Crystal & Space group & Case & Method & Remark & Result & lab value \\
\hline
(1 1 0) tetragonal W$_{4}$Nb$_{4}$Ta surface & I4/mmm & - & DFT (r2SCAN) & - & workfunction 4.64 eV & - \\
rhombohedral C60 polymer (C) & R-3m & Fe on C's site & the study of a defect (r²SCAN+rVV10, along one configuration coordinate) & - & defect luminescence FWHM at 300 K 0.26 eV; Huang-Rhys factor of the defect 1.4 & - \\
rhombohedral PtMgO$_{3}$ & R3c & - & DFT (r2SCAN) & no self-trapped carrier was found & self-trapping energy E$_{ST}$ of a hole 0.00 eV & - \\
orthorhombic GaCo$_{2}$Dy$_{2}$ & Immm & - & DFT (r2SCAN) & 4f moments left out & magnetic moment 0.47 Bohr magnetons per atom & - \\
monoclinic TaMnLaSrO$_{6}$ & P2$_{1}$ & - & DFT (r2SCAN) & - & calculated band-gap energy 2.31 eV & - \\
ZnSbO2Cl & P21/m & - & r²SCAN+rVV10 & - & average volume per atom 16.1 Å^3/atom & - \\
(0 0 1) orthorhombic PbBaOTe surface & Pnma & - & DFT (r2SCAN) & - & r2SCAN E$_{ad}$(H$_{2}$O) -0.58 eV & - \\
rhombohedral BiLiO$_{3}$ & R-3 & - & hybrid DFT (HSE06) & - & average volume per atom 12.5 Å^3/atom & - \\
monoclinic Ga$_{2}$Ca$_{3}$N$_{4}$ & C2/c & - & DFT (r2SCAN) & - & density 4.27 g cm⁻³; ΔE vs. competing phases -36 meV per atom; cohesive energy 4.39 eV per atom & density 4.211 g/cm³ (α, monoclinic, X-ray density) \\
Sc3MgIn & I4mm & (103) surface & r²SCAN+rVV10 & - & E$_{surf}$ 1.41 J m⁻² & - \\
(0 0 1) face-centered cubic Ag surface & - & - & DFT (r2SCAN) & - & workfunction 4.23 eV & work function 4.64 eV (fcc, single crystal, (001) face) \\
orthorhombic C$_{6}$H$_{7}$NBrCl & Pca2$_{1}$ & - & r²SCAN+rVV10 & - & depth of the hole polaron level 1.34 eV; self-trapping energy E$_{ST}$ of a hole 0.262 eV & - \\
(1 0 0) monoclinic Pr$_{2}$C$_{2}$I surface & C2/c & - & r²SCAN+rVV10 & - & workfunction 3.89 eV & - \\
MgZrO3 & R3c & - & hybrid DFT (HSE06) & - & calculated band-gap energy 6.51 eV & - \\
(1 1 0) tetragonal Al$_{2}$GeS surface & I-42d & sites: 1 & RPA, on RPBE's structures & - & RPA adsorption energy of CO -0.30 eV & - \\
Ti3GeO8 & Cmmm & - & hybrid DFT (HSE06) & - & average volume per atom 10.1 Å^3/atom & - \\
trigonal CoBaO$_{2}$ & P3$_{1}$21 & ion: Cu, by: interstitial, directions: 1 & a search for hops corrected in HSE06 (with a learned potential, which alone relaxed some or all structures) & here with no correction for the supercell's size & copper interstitial migration energy along the most favorable pathway (HSE06) 0.38 eV & - \\
Ca2MgSi2O7 & P-421m & (001) surface & DFT (r2SCAN) & - & IE (semilocal DFT) 4.11 eV; semi-local DFT electron affinity (EA) -1.12 eV & - \\
Zn2GeSiP4 & I-4 & neutral Zn vacancy & DFT (r2SCAN) & - & vacancy-induced Δμ$_{tot}$ 0.00 Bohr magnetons & - \\
monoclinic Tm$_{3}$NdS$_{6}$ & P2$_{1}$/m & - & DFT (r2SCAN) & - & average volume per atom 21.4 Å^3/atom & - \\
cubic RhTcTi$_{2}$ & Fm-3m & neutral Ti vacancy & DFT (r2SCAN) & - & vacancy-induced Δμ$_{tot}$ 0.00 Bohr magnetons & - \\
orthorhombic MgSb$_{2}$Se$_{4}$ & Cmc2$_{1}$ & - & r²SCAN+rVV10 & - & density 5.14 g cm⁻³; ΔE vs. competing phases -2 meV per atom; cohesive energy 3.23 eV per atom & - \\
Zr6NiGa2 & P-62m & (11-20) surface & RPBE & - & RPBE adsorption energy of H -1.10 eV & - \\
tetragonal BiPd$_{2}$Tb$_{5}$ & I4/mcm & - & DFT (r2SCAN) & - & elastic shear modulus 21 GPa; Young's modulus of elasticity 58 GPa & - \\